r2SCAN predicts that Cr3Rh3S8 (chromium rhodium sulfide) [P-1, no. 2] has a mean Bader basin volume (Cr) of 9.6 Å³, a mean Bader basin volume (Rh) of 14.1 Å³ and a mean Bader basin volume (S) of 19.8 Å³.

r²SCAN+rVV10 predicts that Rb2KTlBr4 (rubidium potassium thallium bromide) [P2/m, no. 10] has a mean Bader basin volume (Rb) of 29.2 Å³, a mean Bader basin volume (K) of 22.4 Å³, a mean Bader basin volume (Tl) of 33.8 Å³ and a mean Bader basin volume (Br) of 46.3 Å³.

r2SCAN predicts that MnPdCu6 [P-6m2] has a mean Bader basin volume (Mn) of 11.4 Å³, a mean Bader basin volume (Pd) of 15.7 Å³ and a mean Bader basin volume (Cu) of 12.0 Å³.

r2SCAN predicts that Y2Re3Si5 (yttrium rhenium silicide) [P4/mnc, no. 128] has a mean Bader basin volume (Y) of 14.5 Å³, a mean Bader basin volume (Re) of 19.8 Å³ and a mean Bader basin volume (Si) of 15.4 Å³.

r²SCAN+rVV10 predicts that CrPS4 [P-1] has a mean Bader basin volume (Cr) of 10.3 Å³, a mean Bader basin volume (P) of 9.9 Å³ and a mean Bader basin volume (S) of 27.5 Å³.

r2SCAN predicts that intermetallic YRuRh2Ga4 [R-3m, no. 166] has a mean Bader basin volume (Y) of 16.2 Å³, a mean Bader basin volume (Ru) of 16.1 Å³, a mean Bader basin volume (Rh) of 19.9 Å³ and a mean Bader basin volume (Ga) of 14.5 Å³.

r²SCAN+U predicts that Mg6CoVO8 (magnesium cobalt vanadium oxide) [P4/mmm, no. 123] has a mean Bader basin volume (Mg) of 4.5 Å³, a mean Bader basin volume (Co) of 8.7 Å³, a mean Bader basin volume (V) of 9.2 Å³ and a mean Bader basin volume (O) of 13.3 Å³.

r2SCAN gives Pd3SSe2 [P4_2/mbc, no. 135] a mean Bader basin volume (Pd) of 18.5 Å³, a mean Bader basin volume (Se) of 20.6 Å³ and a mean Bader basin volume (S) of 18.3 Å³.

r2SCAN gives Bi2BrEuO4 [P4/mmm, no. 123] a mean Bader basin volume (Eu) of 14.5 Å³, a mean Bader basin volume (Bi) of 20.3 Å³, a mean Bader basin volume (O) of 13.5 Å³ and a mean Bader basin volume (Br) of 33.2 Å³.

r2SCAN predicts that CaFe2SiC [Cmcm] has a mean Bader basin volume (Ca) of 11.6 Å³, a mean Bader basin volume (Fe) of 12.7 Å³, a mean Bader basin volume (Si) of 16.9 Å³ and a mean Bader basin volume (C) of 13.8 Å³.

r2SCAN predicts that intermetallic Mg2Zr3Au3 [P6_3/mcm, no. 193] has a mean Bader basin volume (Mg) of 5.8 Å³, a mean Bader basin volume (Zr) of 17.1 Å³ and a mean Bader basin volume (Au) of 31.8 Å³.

r2SCAN gives Ba2IrPd3Sb4 (barium iridium palladium antimonide) [P-4m2, no. 115] a mean Bader basin volume (Ba) of 25.6 Å³, a mean Bader basin volume (Ir) of 25.2 Å³, a mean Bader basin volume (Pd) of 22.0 Å³ and a mean Bader basin volume (Sb) of 25.1 Å³.

r2SCAN predicts that NaSr3TaS6 (sodium strontium tantalum sulfide) [R-3c, no. 167] has a mean Bader basin volume (Na) of 9.3 Å³, a mean Bader basin volume (Sr) of 18.8 Å³, a mean Bader basin volume (Ta) of 11.7 Å³ and a mean Bader basin volume (S) of 30.9 Å³.

r2SCAN predicts that intermetallic Ni2NbIn [Fm-3m, no. 225] has a mean Bader basin volume (Ni) of 13.7 Å³, a mean Bader basin volume (Nb) of 14.2 Å³ and a mean Bader basin volume (In) of 16.2 Å³.

r2SCAN predicts that Pb6S17Sb6 [P2_12_12, no. 18] has a mean Bader basin volume (Pb) of 23.9 Å³, a mean Bader basin volume (Sb) of 23.3 Å³ and a mean Bader basin volume (S) of 26.6 Å³.

r²SCAN+rVV10 predicts that C12H28Br12Cu6N4Pb [R-3] has a mean Bader basin volume (N) of 8.3 Å³, a mean Bader basin volume (H) of 5.3 Å³, a mean Bader basin volume (Pb) of 25.5 Å³, a mean Bader basin volume (Cu) of 14.2 Å³, a mean Bader basin volume (C) of 7.8 Å³ and a mean Bader basin volume (Br) of 35.3 Å³.

r2SCAN gives intermetallic MgFeAl9 [P6_3/mmc, no. 194] a mean Bader basin volume (Mg) of 10.2 Å³, a mean Bader basin volume (Fe) of 33.2 Å³ and a mean Bader basin volume (Al) of 16.2 Å³.

r2SCAN gives SrZn2Si2 [P4/nmm] a mean Bader basin volume (Sr) of 18.1 Å³, a mean Bader basin volume (Zn) of 16.1 Å³ and a mean Bader basin volume (Si) of 22.4 Å³.

r2SCAN predicts that La2Mo2C3 (lanthanum molybdenum carbide) [C2/m, no. 12] has a mean Bader basin volume (La) of 21.1 Å³, a mean Bader basin volume (Mo) of 16.4 Å³ and a mean Bader basin volume (C) of 13.6 Å³.

r2SCAN gives Ca2NiRh3Sb4 (calcium nickel rhodium antimonide) [P-4m2, no. 115] a mean Bader basin volume (Ca) of 14.6 Å³, a mean Bader basin volume (Ni) of 16.4 Å³, a mean Bader basin volume (Rh) of 22.6 Å³ and a mean Bader basin volume (Sb) of 24.4 Å³.

r2SCAN gives Ni2InGe (nickel indium germanide) [P2_1/m, no. 11] a mean Bader basin volume (Ni) of 13.3 Å³, a mean Bader basin volume (In) of 18.8 Å³ and a mean Bader basin volume (Ge) of 15.3 Å³.

r²SCAN+rVV10 predicts that As2La6S3Se [C2/m, no. 12] has a mean Bader basin volume (La) of 22.9 Å³, a mean Bader basin volume (As) of 33.9 Å³, a mean Bader basin volume (Se) of 32.6 Å³ and a mean Bader basin volume (S) of 29.1 Å³.

r2SCAN predicts that NiRu4Ga5 [P4/mmm] has a mean Bader basin volume (Ni) of 12.3 Å³, a mean Bader basin volume (Ru) of 16.1 Å³ and a mean Bader basin volume (Ga) of 11.0 Å³.

r2SCAN gives O6SrTaTe [P-31c, no. 163] a mean Bader basin volume (Sr) of 18.2 Å³, a mean Bader basin volume (Ta) of 9.4 Å³, a mean Bader basin volume (Te) of 10.9 Å³ and a mean Bader basin volume (O) of 15.9 Å³.